We ran r2SCAN+rVV10 on an unsupported 6-cation-layer Hf0.5Zr0.5O2 (-111) slab cleaved from the monoclinic P21/c phase (Hf and Zr alternating plane by plane, bare surfaces, 1 Be on Hf sites and 1 O vacancy per 44 Å² lateral cell, dopants in the middle layers) (remark: not checked against measurements) and found that its average effective coordination number (ECN) of beryllium atoms is 3.0, its average Be–ligand distance in the first coordination shell is 1.562 Å, its avg. Be partial charge (Bader) is 1.73 e, its distance from the O vacancy to the nearest Be atom is 2.67 Å and its bond-vector change averaged over bonds far from the dopants is 0.02 Å.